HSE06 on r²SCAN geometries run on a-InGaZnO4, O atom (neighbours Zn at 1.93 Å (which has 4 O), In at 2.07 Å (5 O), In at 2.11 Å (4 O); 3.02 Å from the defect) at an O vacancy (charge +1; the missing O was bonded to 2 In and 2 Zn; nearest metals In at 2.1 Å, Zn at 2.4 Å, In at 2.4 Å, Zn at 2.8 Å and Zn at 3.8 Å) (remark: a learned potential made the glass; it may ionize in a larger cell; this form is never the stable one in HSE06) finished: s-like net spin within the atom's PAW radius = 0.009 electrons, np↑ − np↓ within the atomic PAW sphere = 0.043 electrons
DFT (r2SCAN) run on alpha-quartz SiO2, F substitutional on O neighboring a P substitutional on Si, charge 0, atom: P with 3 O at 1.60 to 1.64 Å, part of the defect finished: net Bader charge on P in the ground state = 2.30 e
r²SCAN ΔSCF on r²SCAN+rVV10 geometries run on bare Rh(111), Zr atom (bonded to 4 N, and to 3 Rh of the surface) of intact adsorbed Zr(NMe2)4, coverage 1.01 per nm² (remark: not checked against measurements; less sure for a transition metal in a compound) finished: core-level Zr 3d5/2 binding-energy shift (relative to Zr bonded to 4 N in gaseous Zr(NMe2)4, after adding the adsorbate-free surface's work function) = -0.06 eV, initial-state part of the Zr 3d5/2 shift (relative to Zr bonded to 4 N in gaseous Zr(NMe2)4, after adding the adsorbate-free surface's work function) = 2.20 eV, final-state (screening) part of the Zr 3d5/2 shift (relative to Zr bonded to 4 N in gaseous Zr(NMe2)4, after adding the adsorbate-free surface's work function) = -2.26 eV
r²SCAN ΔSCF on r²SCAN+rVV10 geometries run on H-covered Ru(0001) (θ = 1 ML, fcc sites), surface Ru atom (bonded to 3 H and 9 Ru, and to Co of the adsorbate; level with the adsorbate-free surface's top heavy atom) beside reacted Co(CO)3(NO) (turned into C3HCoNO4 (with H from the slab, on H and Ru)), 0.99 nm⁻² coverage (remark: its lab check passed, but had no case like this; other products may be lower) finished: Ru 3d5/2 binding energy (referenced to the Fermi level, calibrated to one measured line) = 279.72 eV, Ru 3d5/2 BE shift from the substrate signal = -0.28 eV, initial-state component of the Ru 3d5/2 binding energy shift with respect to the substrate line = -0.25 eV, final-state contribution to the Ru 3d5/2 core-level shift relative to the substrate peak = -0.03 eV
rev-vdW-DF2 run on HCl(ads) → Cl(ads) + H(ads) on Mo(110) with 5.3 Cl atoms per nm² preadsorbed, 1.12 nm² surface supercell (remark: this method missed its lab check on clean surfaces' barriers; any barrier to entering the layer is left out; the saddle is mainly another motion than the bond's breaking) finished: TS energy vs. gas-phase reactant = -0.09 eV
r²SCAN+rVV10 run on bare amorphous HfO2 surface, etch step *OH + *OH → *O + H2O(g) (H2O forming from OH and a neighbouring OH; once the site has reacted with 2 HCl), surface unit cell of 1.19 nm² (remark: one patch of a glass that a learned potential made) finished: oxygen-hydrogen distance in the transition-state geometry, for the bond that forms = 1.05 Å, O-H separation at the saddle point (bond broken in the reaction) = 1.50 Å, O-Hf distance at the transition state, a bond that the reaction breaks, shorter of two = 2.29 Å, O-Hf distance at the transition state, a bond that the reaction breaks, longer of two = 2.53 Å, lower bound on the imaginary frequency of the transition state = 325 cm-1
DD-RSH-CAM run on h-BN (P6_3/mmc), Y substitutional on B (remark: a charge may not be stable) finished: (+2/+1) level relative to the valence band maximum = 0.14 eV, (+2/+1) level's depth below the conduction band minimum = 6.59 eV
r²SCAN+rVV10 run on aluminum–germanium co-doped tetragonal Hf0.5Zr0.5O2 (P42/nmc), on 12.5% and 6.25% of cation sites respectively, with 3.12% of O sites vacant as compensation, zero external stress, random alloy modelled by one Hf13Zr13Al4Ge2O62 SQS (remark: the tetragonal cell is distorted, and is tetragonal only on average) finished: density (ρ) = 7.557 g/cm3, effective polar phonon frequency ω_eff = 286 cm-1
unimolecular rate theory on ωB97M(2)//PBE0-D3(BJ) run on gaseous SiH3OCH(CH2N(CH3)2)(CH3), 10 Pa in 100 Pa N2 (remark: the same calculation in ωB97M-V missed its lab check on main-group rates; faster routes may be missing) finished: upper bound on the total one-step unimolecular decomposition rate constant, as log10(k/s⁻¹), at 100 °C = -23.3, upper bound on the total one-step unimolecular decomposition rate constant, as log10(k/s⁻¹), at 200 °C = -15.3, upper bound on the total one-step unimolecular decomposition rate constant, as log10(k/s⁻¹), at 300 °C = -9.1, upper bound on the total one-step unimolecular decomposition rate constant, as log10(k/s⁻¹), at 400 °C = -4.6, lower bound on decomposition temperature T_dec, defined by a total one-step unimolecular rate of 0.01 s⁻¹ = 470 °C
r²SCAN+rVV10 run on a single Co adatom on one layer of pseudomorphic Mo on Ta(110) (remark: the added element's arrangement is assumed) finished: closest Mo separation at the diffusion saddle point (lowest-barrier hop) = 2.36 Å, zTS − z_top(clean) for the lowest-barrier hop = 1.75 Å, q_Bader(TS), lowest-barrier hop = -0.24 e, absolute value of the Hirshfeld-projected spin moment on the adatom, easiest-hop TS = 1.96 μ_B
r²SCAN+rVV10 run on a-SiN:H with 20 at.% H (Si44N62H26 model), one H2 molecule, at one cell's bottleneck, in a ring of 10 Si and 10 N atoms, centred 1.52 Å from the nearest atom of the undisturbed glass, closest contact H to H 1.73 Å, at the transition state (remark: the glass is a bond-switching model) finished: guest harm. vib. freq. (highest, glass fixed) = 4370 cm-1, ω_harm of the guest (2nd highest mode, fixed host) = 900 cm-1, harmonic wavenumber ν̃ of the 3rd highest guest mode in a rigid glass matrix = 640 cm-1, 4th highest harmonic frequency of the guest (host atoms fixed) = 510 cm-1, 5th highest harmonic frequency of the guest (host atoms fixed) = 420 cm-1
transition-state theory on ωB97M-V//r²SCAN+rVV10 run on NH2/NH-terminated β-Si3N4(0001) (6.0 NH2 nm⁻², 6.0 NH nm⁻²), reaction N-H* + WF6 → N-WF5* + HF (first ligand exchange), surface cell area 1.50 nm² (remark: r2SCAN+rVV10 missed its lab check on barriers; other bonds change too) finished: log₁₀ of the first-order rate constant for reaction from the adsorbed state, in s⁻¹, at 300 °C = 4.4, log₁₀ of the first-order rate constant for reaction from the adsorbed state, in s⁻¹, at 400 °C = 5.7